Simulation summary

crystal; case; method; shortest bond from adsorbate O to surface Ir [Å]
O atom adsorbed on Ir(211) at an O precoverage of 7.7 nm⁻²; 1.82 nm² cell; rev-vdW-DF2; 2.02